Calculated properties

At the DFT (PBE) level, Li$_{2}$Zn (space group No. 160) (on the lattice of Li2Ag) shows a mean NN distance of 2.785 angstrom and an average Zn-site bond length (12 nearest neighbors) of 2.876 angstrom.
At the DFT (r2SCAN) level, K$_{3}$Cu$_{3}$As$_{2}$ (space group No. 166) (+1.5% biaxial strain in the (0001) plane) shows an electron effective mass m* of 0.43 m₀.
At the MACE-MPA-0 (machine-learned potential) level, MgIn$_{3}$ (space group No. 221) shows a polycrystalline shear modulus in the Voigt-Reuss-Hill approximation of 9.09 GPa, a VRH-averaged elastic modulus E of 25.19 GPa, an elastic constant C$_{11}$ of 47.70 GPa, an elastic constant C$_{12}$ of 31.04 GPa, an elastic constant C$_{44}$ of 9.64 GPa and a polycrystalline Poisson's ratio ν (Hill average) of 0.385.
At the EAM (force field) level, TiTa$_{3}$Co$_{8}$ (space group No. 156) shows a cell volume per atom of 13.0 Å3/atom.